formula  system  theory  remark  molecular ΔE_ads (negative for binding) [eV]
a-Si3N4 with 4.3 NH2/nm² and 4.3 NH/nm²  HfCl4 adsorbed on a full inhibitor layer of HCOOH (bound by HCOOH + NH2* → CHO2* + NH3; 4.3 per nm²), less one molecule per cell,, in-plane cell area 1.16 nm²  HSE06-D3(BJ)//r2SCAN+rVV10  not checked against measurements; one patch of a glass that a learned potential made; the slab has a lower form  -1.54
amorphous HfO2 film surface with an areal OH density of 6.7/nm²  methoxo(methyl)bis(methylcyclopentadienyl)hafnium adsorbed on a full inhibitor layer of butylphosphonic acid (bound by BuPO3H2 + OH* → PC4H10O3* + H2O; 3.3 per nm²), in-plane cell area 1.19 nm²  HSE06-D3(BJ)//r2SCAN+rVV10  not checked against measurements; one patch of a glass that a learned potential made  -0.93